Simulation summary

Crystal & Space group & Theory & E_form [eV/atom] \\
\hline
orthorhombic Pb2Sn2SeS3 & Cmmm & N12 & -0.40 \\
rhombohedral In5Al3N4Sb4 & R3m & r²SCAN & -0.05 \\